Computed values

HSE06 hybrid DFT predicts that In2Al2BAs3P2 in Cm has a cell volume per atom of 22 A^3/atom.
HSEsol gives EuTaO4 in C2/c a maximum local spin moment of 5.962 μ_B.
PET-OMAD-S (machine-learned potential) predicts that AuBi2As in R3m has an enthalpy of formation of 0.1 eV/atom.
In experiments on YScO3 (amorphous), the band gap is 6.0 eV (film). DD-RSH-CAM gives lutetium at the scandium position in orthorhombic perovskite yttrium orthoscandate (1 in every 8 substituted) a calculated widest gap in the density of states around EF of 7.793 eV and a calculated E_gap (HOMO-LUMO) of 7.793 eV.
r2SCAN meta-GGA predicts that Cr substituting for Zn in Ti2ZnN in P63/mmc (1 in 8) has a density of states within about 0.4 eV of the Fermi energy of 0.530 states/eV per atom, a spin polarisation in the vicinity of the Fermi level of 4.66 %, a net spin magnetic moment per cell of 3.116 μ_B and a maximum local spin moment of 3.517 μ_B.
HSE06 hybrid DFT predicts that Ba2P7Br in P21/m has a calculated widest gap in the density of states around EF of 2.335 eV and a calculated E_gap (HOMO-LUMO) of 2.335 eV.
WC gives trigonal HfPdSi in P31m, no. 157 a density of states within about 0.4 eV of the Fermi energy of 0.428 states/eV per atom.
r2SCAN+D3(BJ)-ATM gives cadmium at the aluminum position (site 1 of 5) in trigonal Ga3Al5N7P in P3m1, no. 156 (1 in every 15 substituted) a substitution energy E_sub of 3.7 eV.